tetragonal HfSiO4 (space group I41/amd), oxygen-site bromine / r2SCAN meta-GGA (remark: this charge state isn't settled) / Bader charge on Br for defect charge state q = +1: -0.66 e / Bader charge on Br for defect charge state q = -1: -0.57 e